compound; symmetry; case; method; remark; result
Hf5Ge3; P63/mcm; La substituting for Hf (8-fold site), 1 in 20; DFT-HSE06; -; DOS within ~0.4 eV of E_F 0.383 states/eV per atom
SrAg3Ga2; No. 191; neutral interstitial strontium, 36-atom cell, chemical potentials of the pure elements; TM; doubtful: it includes the strain energy of another functional's geometry; defect formation enthalpy ΔH_f 1.74 eV
NbAu2Zn3; P4/mmm; (110) surface, 8.1 Å film; HISS; -; calculated VBM–CBM gap 0.00 eV
In4N2PAs; P3m1; neutral In vacancy (next to 3 N), 32-atom cell, from the pure elements; DFT-PBEsol; -; defect formation enthalpy ΔH_f 3.92 eV
BaCaSn2O6; No. 31; -; DFT-HSE06; -; "lattice parameter a 8.063 Å; b-axis length 5.775 Å; c 5.705 Å"
Mo2S3Te; C2/m; sheet, 1 layer; r2SCAN+D3(BJ); -; enthalpy of formation -0.77 eV per atom
Ag2SnSe3; Fdd2; (010) surface, 12.8 Å film; DFT-PBEsol; -; E_surf 0.33 J/m²
YbCd; Pm-3m; Pb substituting for Cd, 1 in 16; r2SCAN+rVV10; -; energy of substitution -0.71 eV
In2GaNSb2; P3m1; -; DFT-HSE06; -; calculated VBM–CBM gap 0.00 eV
Co3ZnC; No. 166; indium atom occupying a zinc lattice site, on 1 of 7 sublattice sites; r2SCAN+rVV10; doubtful: the cells may be in different spin or electronic states, so their differences needn't come from the stated change; "DOS within ~0.4 eV of E_F 0.687 states/eV per atom; electron spin polarization in an energy window around E_F -46.26 %; total magnetization of the cell 25.03 μB; max. atomic spin moment m_s 1.460 μB"
CaLaPd5As2; No. 123; -; DFT-PBEsol; -; DOS within ~0.4 eV of E_F 0.326 states/eV per atom
Y5CuGa4; No. 123; -; DFT-r2SCAN; -; "lattice parameter a 3.517 Å; c 18.05 Å; crystallographic density D_x 5.853 g/cc; average nearest-neighbor distance 3.064 Å; minimum interatomic distance 3.020 Å"